{"compound": "non-crystalline ZrO₂", "system": "reaction Zr-O + H2 → Zr-H + H-O of one molecule with one Zr-O bond, at one 2.07 Å bond picked for a low transition state, with the attacked Zr bonded to 6 O, and the leaving O to 3 Zr at angles of 126° and 129° to the bond, before the molecule comes", "method": "r2SCAN+rVV10", "remark": "a learned potential made the glass", "Bader charge of the attacked Zr [e]": 2.68, "Bader charge of the leaving O [e]": -1.31}